When an O atom (of a hydroxyl; neighbours Ga at 1.96 Å (which has 4 O), Zn at 2.16 Å (4 O), Ga at 2.17 Å (5 O); H at 0.984 Å; 0.98 Å from the defect) at interstitial H (charge -1; as a hydroxyl; nearest metals Zn at 2.3 Å, Ga at 2.3 Å, Ga at 2.5 Å, Ga at 2.6 Å and Zn at 2.9 Å) in InGaZnO4 with an amorphous structure is calculated with LAK ΔSCF on r2SCAN geometries (remark: a learned potential made the glass; it may ionize in a larger cell; metals trap two of the electrons, and in HSE06 such forms are almost never as stable as charge +1; without the cell's charged background, about 0.2 eV higher per unit of positive charge), the O 1s binding energy relative to the average for oxygen in the defect-free film is 1.10 eV.